We ran DFT-r2SCAN on HfZrPd2 (Pmc21) and found that its permittivity at 633 nm (ε1) is -2.2 and its permittivity at 633 nm (ε2) is 20.
We ran DFT-r2SCAN on Gd2Co7 (R-3m) and found that its permittivity at 633 nm (ε1) is -1.3 and its permittivity at 633 nm (ε2) is 25.
When Cu5GaP (P4/mmm) is calculated with DFT-r2SCAN, the permittivity at 633 nm (ε1) is -4.3 and the permittivity at 633 nm (ε2) is 10.
We ran DFT-r2SCAN on Y2AgHg (Fm-3m) and found that its permittivity at 633 nm (ε1) is 0.08 and its permittivity at 633 nm (ε2) is 11.
When Ta2GaAl (Cmcm) is calculated with DFT-r2SCAN, the permittivity at 633 nm (ε1) is 4.1 and the permittivity at 633 nm (ε2) is 24.
When HoVB4 (Pbam) is calculated with DFT-r2SCAN, the permittivity at 633 nm (ε1) is 5.6 and the permittivity at 633 nm (ε2) is 17.
We ran DFT-r2SCAN on Sc2Pd2Al3 (C2/m) and found that its permittivity at 633 nm (ε1) is -5.5 and its permittivity at 633 nm (ε2) is 15.
When MoNi9Ga2 (P4/mmm) is calculated with DFT-r2SCAN, the permittivity at 633 nm (ε1) is -8.9 and the permittivity at 633 nm (ε2) is 33.
When MgMoRh2 (P4/mmm) is calculated with DFT-r2SCAN, the permittivity at 633 nm (ε1) is -1.9 and the permittivity at 633 nm (ε2) is 29.
We ran DFT-r2SCAN on TiWCrMn (F-43m) and found that its permittivity at 633 nm (ε1) is 15 and its permittivity at 633 nm (ε2) is 33.
We ran DFT-r2SCAN on Co2AlGe2 (P-3m1) and found that its permittivity at 633 nm (ε1) is 5.4 and its permittivity at 633 nm (ε2) is 17.
When Sr2Pd4Zn5 (Fmmm) is calculated with DFT-r2SCAN, the permittivity at 633 nm (ε1) is -11 and the permittivity at 633 nm (ε2) is 12.
We ran DFT-r2SCAN on Ba2Mg4InGe3 (P-4m2) and found that its permittivity at 633 nm (ε1) is 9.4 and its permittivity at 633 nm (ε2) is 12.
We ran DFT-r2SCAN on Ru2TiAl (P4/mmm) and found that its permittivity at 633 nm (ε1) is 18 and its permittivity at 633 nm (ε2) is 16.
We ran r²SCAN+rVV10 on CaIn3Bi2 (C2/c) and found that its permittivity at 633 nm (ε1) is -20 and its permittivity at 633 nm (ε2) is 27.
We ran DFT-r2SCAN on Y3Rh2In3 (P-62m) and found that its permittivity at 633 nm (ε1) is -6.3 and its permittivity at 633 nm (ε2) is 14.
When PrTi2Al20 (Fd-3m) is calculated with DFT-r2SCAN, the permittivity at 633 nm (ε1) is -18 and the permittivity at 633 nm (ε2) is 27.
When CaLaRh2N2 (P-4m2) is calculated with DFT-r2SCAN, the permittivity at 633 nm (ε1) is 1.8 and the permittivity at 633 nm (ε2) is 12.
We ran DFT-r2SCAN on PtAgAu2 (P4/mmm) and found that its permittivity at 633 nm (ε1) is -7.5 and its permittivity at 633 nm (ε2) is 15.
When Y4RuSe3 (Cmmm) is calculated with DFT-r2SCAN, the permittivity at 633 nm (ε1) is 10 and the permittivity at 633 nm (ε2) is 6.2.
We ran DFT-r2SCAN on Ag5Au6Bi (Immm) and found that its permittivity at 633 nm (ε1) is -17 and its permittivity at 633 nm (ε2) is 13.
When LaPt3Si (P4mm) is calculated with DFT-r2SCAN, the permittivity at 633 nm (ε1) is -4.8 and the permittivity at 633 nm (ε2) is 16.
When Hf2SnSb3 (P-4m2) is calculated with DFT-r2SCAN, the permittivity at 633 nm (ε1) is 14 and the permittivity at 633 nm (ε2) is 20.
When YRh4Sn3 (R-3m) is calculated with DFT-r2SCAN, the permittivity at 633 nm (ε1) is 3.0 and the permittivity at 633 nm (ε2) is 14.